Simulation summary

Q: What does DFT-r2SCAN give for Li2 Pd1 Si1 in F-43m, cubic?
A: The phonon-limited resistivity at 300 K along the best direction in r2SCAN is 9.29 μΩ cm, the ratio of the highest to the lowest resistivity by direction in r2SCAN is 1, the phonon-limited resistivity at 77 K by Ziman's formula in r2SCAN is 1.28 μΩ cm, the rise of the phonon-limited resistivity with temperature at 300 K in r2SCAN is 0.38 % per K, the Drude lifetime of the electrons at 300 K in r2SCAN is 9.0 fs and the plasma energy in r2SCAN is 7.63 eV.

Task: estimate the DFT-r2SCAN result for Ir1 La1 Si3 in I4mm, tetragonal.
Answer: phonon-limited resistivity at 300 K along the best direction in r2SCAN 25.40 μΩ cm, ratio of the highest to the lowest resistivity by direction in r2SCAN 1.1, phonon-limited resistivity at 77 K by Ziman's formula in r2SCAN 3.20 μΩ cm, rise of the phonon-limited resistivity with temperature at 300 K in r2SCAN 0.39 % per K, Drude lifetime of the electrons at 300 K in r2SCAN 10.9 fs and plasma energy in r2SCAN 4.07 eV